Simulation summary

Crystal	Case	Method	Remark	Ru 3d5/2 binding energy (referenced to the Fermi level, calibrated to one measured line) [eV]	XPS chemical shift of Ru 3d5/2 from the substrate component [eV]	Initial-state part of BE(Ru 3d5/2) − BE(substrate Ru 3d5/2) [eV]	Screening component of the substrate-referenced ruthenium 3d5/2 binding-energy shift [eV]
Ru(0001), with a quarter layer of O in hcp hollows (2×2)	surface Ru atom (bonded to H and 9 Ru, and to Si of the adsorbate; 1.2 Å below the adsorbate-free surface's top heavy atom) beside intact adsorbed SiH2, coverage 0.99 per nm²	r2SCAN ΔSCF on r2SCAN+rVV10 geometries	its lab check passed, but had no case like this; a bond of the surface opens	279.72	-0.27	-0.34	0.07